DFT results

NbMo₃S₃Se₂Te₃ (No. 6) | PBE+D3(BJ) | mean distance from Mo to its 6 nearest neighbours 2.543 Å | mean distance from Nb to its 6 nearest neighbours 2.666 Å
Mo₂WVS₈ (No. 25) | r²SCAN+D3(BJ) | mean distance from Mo to its 6 nearest neighbours 2.396 Å
Ta2MoC3 (C2/m) | r²SCAN | mean distance from Mo to its 6 nearest neighbours 2.226 Å
Zr3NbMoWN6 (Cm) | r²SCAN | mean distance from Mo to its 6 nearest neighbours 2.276 Å | mean distance from W to its 6 nearest neighbours 2.306 Å